First-principles data

compound	space group	system	functional	remark	result
monoclinic HfO$_{2}$	P2$_{1}$/c	Cd$_{\mathrm{Hf}}$ center, spin-polarized, total moment 1 μB at charge state +1 and 0 μB at charge state 0	HISS	the same atoms are lower as another defect	generalized coordinate change ΔQ, charge states +1/0 3.36 amu^½ Å; max. atomic displacement, +1/0 0.17 Å
SiGe (space group F-43m) doped with 7.3×10²⁰ cm⁻³ Bi occupying 3.12% of the Si sublattice	-	ordered alloy phase, periodic dopants in the neutral charge state, undoped r2SCAN lattice vectors, spin-orbit effects omitted	HSE06 on r²SCAN geometries	this method missed its lab check; the mass is rough, as the band is strongly mixed	m*$_{e}$,opt 0.380 m₀; intraband plasma frequency 1.63 eV
gas-phase dissociative electron attachment e⁻ + ZrCp2Me2 → ZrCp2Me⁻ + CH3	-	-	ωB97M-V//ωB97X-D3(BJ)	not checked against measurements; a ground state's spin is unsure	E$_{th}$ (thermochemical, 0 K) 2.46 eV
gaseous SiMe2F(NHSiMe3)	-	name: fluorodimethyl(trimethylsilylamino)silane	ωB97M-V//ωB97X-D3(BJ)	-	N 2p weight in the hole orbital created by vertical ionization 63 %; C 2p weight in the hole orbital created by vertical ionization 24 %; r$_{rms}$ (ionized orbital, vertical ionization) 1.8 Å
SiC	P6$_{3}$mc	(3,1) single Shockley-type stacking fault on (0001), 4H stacking, Zhdanov indices ordered towards the Si face, ε$_{⊥}$ = −3%, negative for compression, with work against the corresponding constant stress counted, fault periodicity 49 Å	TASK on r²SCAN geometries	not checked against measurements; a shift away from the gap comes only from the repetition	calculated narrowing of the energy gap E$_{g}$ 0.354 eV; valence band maximum relative to that of the perfect crystal -0.009 eV; CBM shift relative to the perfect crystal -0.363 eV
amorphous Al2O3 between W(110) electrodes with 6.2 more O per nm²	-	added Al atom (bonded to 1 O at 1.95 Å and 8 W at 2.65 to 3.18 Å; in the electrode's outer plane) at Al on W's site (in the electrode's outer plane) in a stack	r²SCAN ΔSCF	atoms' shifts narrowly missed their lab check; one small model of the interface; the stack has a lower, rebuilt form; includes a wider rearrangement of the stack; the oxide's binding energies are probably too high	Al 2p BE (vs. E$_{F}$, calibrated to one measured line) 72.84 eV
the gas-phase reaction Hf(iBu)4 → HfH(iBu)3 + Me2C=CH2	-	-	r²SCAN-D4//PBE0-D3(BJ)	not checked against measurements	reaction enthalpy at 298 K 115.8 kJ mol⁻¹
F atom loss from gaseous C$_{2}$F$_{5}$CN to form CF$_{2}$CF$_{2}$CN	-	parent molecule: pentafluoropropionitrile	CCSD(T)//ωB97X-D3(BJ)	not checked against measurements	energy required to break the bond at T = 0 K 5.34 eV
bare Cu(111)	-	reaction MoCl5 → MoCl5* (between the inhibitors) at a full inhibitor layer of butanethiol (bound by BuSH → C4H9S* + ½ H2; 6.1 per nm²), less one molecule per cell,, 1.48 nm² cell	optB88-vdW//r²SCAN+rVV10	not checked against measurements; the adsorbed precursor is ionized, so this holds only at about one per cell; the top may be a constrained point on the way into the layer	activation barrier relative to the adsorbed state 0.52 eV
P42/nmc tetragonal HfO$_{2}$, Ba on 3.12% of cation sites, compensating O vacancies on 1.56% of O sites	-	Hf$_{31}$BaO$_{63}$ SQS supercell, one configuration, matched to the polar phase's (001) plane at 0% biaxial strain, own lowest-energy orientation	DFT-r2SCAN	not checked against measurements; the tetragonal cell is distorted, and is tetragonal only on average	shortest edge length of the pseudo-cubic unit cell 5.033 Å; intermediate axis length of the pseudocubic unit cell 5.115 Å; pseudocubic long-axis length 5.269 Å
RuO$_{4}$ on clean amorphous InGaZnO$_{4}$	-	undissociated, 0.86 molecules/nm²	ωB97M-V//r²SCAN+rVV10	not checked against measurements; one small patch, and a learned potential made the glass	adsorption energy (negative if bound) -0.80 eV
ordered Ge$_{0.25}$Si$_{0.75}$	P-4m2	N$_{\mathrm{i}}$ center, ordered structure, atoms exchanged with the bulk elements	rev-vdW-DF2 with HSE06 band edges	a lower state may be missing; not checked against measurements	formation energy (E$_{F}$ = E$_{g}$/2) 1.03 eV; stable charge state q at midgap E$_{F}$ 0.00 e
gas-phase reaction BiH2Br → BiH2 + Br	-	-	ωB97M-V//PBE0-D3(BJ)	not checked against measurements	reaction enthalpy for bond cleavage at 298 K 239.0 kJ mol⁻¹; Δ$_{r}$G (298 K, 1 bar) 204 kJ mol⁻¹; Δ$_{r}$G (500 K, 1 bar) 180 kJ mol⁻¹; Δ$_{r}$G (700 K, 1 bar) 156 kJ mol⁻¹
Er-doped polar orthorhombic Hf$_{0.5}$Zr$_{0.5}$O$_{2}$ (Pca2₁) with Er on 18.8% of cation sites and charge-compensating vacancies on 4.69% of O sites	-	cell and ions relaxed to zero stress, single Hf$_{13}$Zr$_{13}$Er$_{6}$O$_{61}$ SQS cell, single-domain state, 1 along the long axis, 3 along P measured from the fluorite phase	DFT-PBEsol	not checked against measurements; a more distorted form of the stress-free polar phase is lower; functionals disagree widely	piezoelectric tensor component d$_{33}$ -1.3 pm/V; d33,f (clamped film, along c) -1.50 pm/V
the reaction Ir(cyclo[CCH2CH2CHCHCH2CH2CH])(MeCp)* → Ir(MeCp)* + cyclo[CCH2CH2CHCHCH2CH2CH]* on Ir(111) precovered with 5.0 O per nm²	-	1.61 nm² cell	r²SCAN+rVV10//rev-vdW-DF2	this method puts whole depositions too far uphill	ΔE$_{rxn}$ (species adsorbed separately) -0.24 eV
a-SiO$_{2}$ with an OH site density of 4.1 sites/nm²	-	MoOCl4 adsorbed on a full inhibitor layer of acetic acid (bound by AcOH + OH* → C2H3O2* + H2O; 3.4 per nm²), less one molecule per cell,, 1.45 nm² periodic slab, gas held at 10 Pa	transition-state theory on optB88-vdW//r²SCAN+rVV10	not checked against measurements; one patch of a glass that a learned potential made; the slab has a lower form; with estimated vibrations	log₁₀ of the equilibrium fractional surface coverage of the undissociated molecule at 400 °C, reactions excluded -5.9
substitutional Ni on Al sites at the Σ3 (112)[1-10] STGB in CsCl-structured NiAl	-	solute coverage of 4.98 nm⁻²	PBEsol + Landauer transport	the same calculation in r2SCAN missed its lab check on pure metals' clean boundaries; the solute changed the boundary's structure; may not be converged	solute contribution to the specific grain boundary resistance 0.198 fΩ m²; area-specific resistance 0.478 fΩ m²; electron reflection coefficient R (mean) 33.4 %; area-normalised Landauer conductance, G/A 0.6987 ×10¹⁵ S/m²
Si–N bond scission by water in the aqueous phase for silicon oxynitride modeled as the Si(NHSiH$_{3}$)(OSiH$_{3}$)(OH)-NHSiH$_{3}$ cluster	-	associative reaction in pure water with 3 more waters included explicitly, alternative to the lowest route found	r²SCAN-D4/SMD//B3LYP-D4	this method missed its lab check; ωB97M-V's Si-N barriers are far below those from measured etch rates	Gibbs free energy barrier at 25 °C (largest rise from the reactants or any preceding minimum) 73.0 kJ mol⁻¹
reaction Pt(MeCp)(CH3)* → Pt(CH3)* + (MeCp)* on Pt(111)	-	-	optB88-vdW//rev-vdW-DF2	the same calculation in rev-vdW-DF2 missed its lab check	activation energy from the adsorbed reactant 0.52 eV
dissociation of adsorbed SiI$_{4}$ into SiI$_{3}$* and I* on Si-terminated CoSi$_{2}$(111)	-	-	RPBE//rev-vdW-DF2	not checked against measurements	ΔE$_{rxn}$ (species adsorbed separately) -1.09 eV
freestanding (011)-oriented ZrO$_{2}$ thin film 12 cation layers thick, cut from the ferroelectric orthorhombic Pca2_1 phase	-	polar along c, both faces bare and identified by their as-cleaved polarity	r²SCAN+rVV10	this method missed its lab check; the film left that phase as it relaxed, and what it became depends on the search	expansion (+) or contraction (−) of the 7–8 cation layer spacing relative to bulk (numbering starts at the face the polarization points toward) -23.6 %; expansion (+) or contraction (−) of the 8–9 cation layer spacing relative to bulk (numbering starts at the face the polarization points toward) 30.8 %; expansion (+) or contraction (−) of the 9–10 cation layer spacing relative to bulk (numbering starts at the face the polarization points toward) -26.9 %; expansion (+) or contraction (−) of the 10–11 cation layer spacing relative to bulk (numbering starts at the face the polarization points toward) 39.0 %; expansion (+) or contraction (−) of the 11–12 cation layer spacing relative to bulk (numbering starts at the face the polarization points toward) -36.5 %
O vacancy with added NH near the a-HfO$_{2}$/a-InGa$_{3}$Zn$_{2}$O$_{8}$ interface	-	at a depth of 0.7 Å in amorphous InGa$_{3}$Zn$_{2}$O$_{8}$ from interface 1	DFT-r2SCAN	one site in one model; a nearby site is lower; a lower state of another sort isn't counted; a lower structure may be missing; the passivant doesn't stay bonded at the defect; includes a wider rearrangement of the stack; not checked against measurements	passivation energy relative to N$_{2}$ and H$_{2}$ molecular reservoirs (negative = exothermic), E$_{F}$ at midgap of amorphous InGa$_{3}$Zn$_{2}$O$_{8}$ 0.21 eV; passivation energy, NH$_{3}$ in and H$_{2}$ out, exothermic < 0, Fermi level at amorphous InGa$_{3}$Zn$_{2}$O$_{8}$ mid-gap 1.20 eV
amorphous Si3N4	-	reaction Si-N + NH3 → Si-NH2 + H-N of one molecule with one Si-N bond, at one 1.74 Å bond picked as typical, with the attacked Si bonded to 4 N, and the leaving N to 3 Si at angles of 109° and 130° to the bond	transition-state theory on r²SCAN+rVV10	not checked against measurements; a learned potential made the glass; other bonds change too; may be several orders of magnitude too high; includes the molecule's move from another atom, where it may react more easily; the attacked bond doesn't fully break; a higher saddle may lie on the way; no tunnelling or back reaction	log10(k/s⁻¹) at 25 °C, with the molecule already next to the bond -8.0
bare W(110)	-	Mo(CO)6 adsorbed on a full inhibitor layer of 1-hexyne (bound by BuCCH → C6H9* + ½ H2; 5.4 per nm²), less one molecule per cell,, 1.48 nm² cell	optB88-vdW//r²SCAN+rVV10	not checked against measurements; its electronic state is in doubt	energy of molecular adsorption, with negative values meaning bound -0.61 eV
polar orthorhombic ZrO$_{2}$ (space group 29) with a cation-site Ti fraction of 6.25%	-	(111)-oriented film, ε = -2% (biaxial), one Zr$_{30}$Ti$_{2}$O$_{64}$ special quasirandom structure, monodomain, x1 along the long cell axis, x3 along P referenced to fluorite	r²SCAN+rVV10	not checked against measurements	elastic stiffness coefficient c44 (Voigt notation) 88 GPa; elastic stiffness coefficient c55 (Voigt notation) 97 GPa; elastic stiffness coefficient c66 (Voigt notation) 135 GPa
adsorbed CH$_{2}$C(C)CCHCHC(C)CCHO on Ru(0001)	-	-	RPBE//rev-vdW-DF2	the same calculation in rev-vdW-DF2 missed its lab check	ΔE$_{form}$ with CH$_{4}$, H$_{2}$O and H$_{2}$ gases as the energy reference 14.59 eV
gaseous SBr2	-	name: sulfur dibromide	binary-encounter-Bethe (BEB) theory on Hartree-Fock orbitals with an ωB97M-V threshold	not checked against measurements	k$_{iz}$ (Maxwellian, T$_{e}$ = 2 eV) 3.8e-16 m³/s; k$_{iz}$ (Maxwellian, T$_{e}$ = 3 eV) 3e-15 m³/s; k$_{iz}$ (Maxwellian, T$_{e}$ = 5 eV) 1.8e-14 m³/s; k$_{iz}$ (Maxwellian, T$_{e}$ = 10 eV) 8.8e-14 m³/s
amorphous Ga2O3	-	Ga atom (neighbours O at 1.84, 1.84, 1.86 and 1.90 Å; nearest metal Ga at 3.16 Å; 4.13 Å from the defect) at an O vacancy (charge +1; the missing O was bonded to 4 Ga; nearest metals Ga at 1.7 Å, Ga at 2.1 Å, Ga at 2.2 Å, Ga at 2.3 Å and Ga at 3.3 Å)	LAK on r²SCAN geometries	not checked against measurements; a learned potential made the glass; the isotropic part lacks core polarization; this form is never the stable one in HSE06	isotropic hyperfine parameter for ⁶⁹Ga 106 MHz; ⁶⁹Ga principal hyperfine coupling (smallest in magnitude) 102 MHz; principal ⁶⁹Ga hyperfine coupling constant of intermediate magnitude 102 MHz; ⁶⁹Ga HFC tensor principal value of greatest magnitude 114 MHz
a-Al$_{2}$O$_{3}$ with an OH site density of 7.2 sites/nm²	-	reaction [C4H4N]* + MoO2Cl2 → Cl* + [C4H4N]MoO2Cl at a full inhibitor layer of pyrrole (bound by pyrrole + OH* → C4H4N* + H2O; 2.7 per nm²), less one molecule per cell,, A = 1.11 nm² per cell	HSE06-D3(BJ)//r²SCAN+rVV10	not checked against measurements; from a constrained structure, not a true saddle; one patch of a glass that a learned potential made; the slab has a lower form	saddle-point energy relative to the isolated reactants 0.08 eV; activation barrier relative to the adsorbed state 1.30 eV
the gas-phase protolysis In(CH3)3 + HCl → In(CH3)2Cl + CH4	-	-	transition-state theory with Eckart tunneling on r²SCAN-D4//ωB97X-D3(BJ)	the same calculation in ωB97M-V missed its lab check on rates	common logarithm of the high-pressure limiting rate coefficient in cm³ molecule⁻¹ s⁻¹ at 100 °C -12.4; common logarithm of the high-pressure limiting rate coefficient in cm³ molecule⁻¹ s⁻¹ at 200 °C -12.6; common logarithm of the high-pressure limiting rate coefficient in cm³ molecule⁻¹ s⁻¹ at 300 °C -12.7; common logarithm of the high-pressure limiting rate coefficient in cm³ molecule⁻¹ s⁻¹ at 400 °C -12.8
BiPdSe	P2$_{1}$3	cell and coordinates from the r²SCAN meta-GGA	LAK	-	ρ₀ × λ, isotropic constant electron mean free path 30.3 ×10⁻¹⁶ Ω m²
YF3(010)	-	reaction YCl* + F* + SiCl4(g) → YCl2* + SiFCl3(g) at a top Y atom (originally bonded to 8 F), 1.66 nm² cell	ωB97M-V//r²SCAN+rVV10	not checked against measurements	ligand uptake energy (negative = exothermic) -0.45 eV